DFT results

[LDA] wurtzite MgO [P63mc]: mean electronic dielectric constant ε∞ = 3.037, static refractive index n(0) averaged over directions = 1.743, signed birefringence (nε − nω) = 0.029 [expt.: MgO (NaCl type, Fm-3m): electronic permittivity 3; MgO (periclase, Fm-3m): refractive index 1.735 (at 589 nm)]
[r2SCAN] Zr3PbO8 [I-42m]: mean electronic dielectric constant ε∞ = 5.498, static refractive index n(0) averaged over directions = 2.345, signed birefringence (nε − nω) = -0.156
[r2SCAN] Ca3MgPSbI2 [Pm], on the lattice of Ca3MgPAsI2 (remark: doubtful): mean electronic dielectric constant ε∞ = 6.133, static refractive index n(0) averaged over directions = 2.477
[r2SCAN] RbCa2O6I [R-3]: mean electronic dielectric constant ε∞ = 2.998, static refractive index n(0) averaged over directions = 1.731, signed birefringence (nε − nω) = 0.041
[LDA] BeZn3Te4 [P-4m2]: mean electronic dielectric constant ε∞ = 8.780, static refractive index n(0) averaged over directions = 2.963, signed birefringence (nε − nω) = -0.015
[r2SCAN] Ba2Sr3CaO6 [C2/m]: mean electronic dielectric constant ε∞ = 3.694, static refractive index n(0) averaged over directions = 1.922
[PBEsol] InGaAl2P4 [Cm], -4.5% biaxial strain in the (001) plane (remark: doubtful): mean electronic dielectric constant ε∞ = 9.524, static refractive index n(0) averaged over directions = 3.086
[PBEsol] CsBiF4 [P4/mmm]: mean electronic dielectric constant ε∞ = 2.912, static refractive index n(0) averaged over directions = 1.707, signed birefringence (nε − nω) = -0.085